Computed values

With DFT-r2SCAN, we obtain for the (021) surface of CsYW2O8 (space group C2/c) a surface energy γ of 0.7 J/m^2. With DFT-r2SCAN, we obtain for the (010) surface of Al3SiCN3 (space group Pm) a surface energy γ of 2.7 J/m^2. Calculations on the (11-22) face of Al3CTa5 (space group P63/mcm) with DFT-r2SCAN yield a surface energy γ of 2.6 J/m^2. With r2SCAN+rVV10, we obtain for the (110) surface of Ba12Ga3O4 (space group Im-3) a surface energy γ of 0.5 J/m^2. Calculations on the (10-17) surface of Mg5SeS4 (space group R-3m) with DFT-r2SCAN yield a surface energy γ of 0.6 J/m^2. With r2SCAN+rVV10, we obtain for the (310) face of NPbSc3 (space group Pm-3m) a surface energy γ of 1.5 J/m^2. Calculations on the (0001) face of Sb16Te3 (space group R-3m) with r2SCAN+rVV10 yield a surface energy γ of 0.2 J/m^2. Calculations on the (150) face of PtSi2Sr (space group Cmcm) with r2SCAN+rVV10 yield a surface energy γ of 1.2 J/m^2. With DFT-r2SCAN, we obtain for the (110) face of RbSe3Tl (space group Cmc21) a surface energy γ of 0.2 J/m^2. With DFT (LDA), we obtain for the (01-12) face of Ba5O15Ta4 (space group P-3m1) a surface energy γ of 1.1 J/m^2. With DFT-r2SCAN, we obtain for the (101) face of CoGeTb (space group Pnma) a surface energy γ of 1.1 J/m^2. Calculations on the (111) surface of Ti3Cu3O (space group Fd-3m) with DFT-r2SCAN yield a surface energy γ of 1.9 J/m^2. With r2SCAN+rVV10, we obtain for the (100) face of Se12Te17 (space group P1) (remark: perhaps lowered by a distortion) a surface energy γ of 0.2 J/m^2. With DFT-r2SCAN, we obtain for the (100) face of CuEr4S3 (space group Pm-3m) a surface energy γ of 0.8 J/m^2. Calculations on the (101) face of Mo8O32SnZr3 (space group C2) with DFT-r2SCAN yield a surface energy γ of 0.7 J/m^2. With DFT-r2SCAN, we obtain for the (010) face of FeO8P2SrZn (space group P-1) a surface energy γ of 0.5 J/m^2.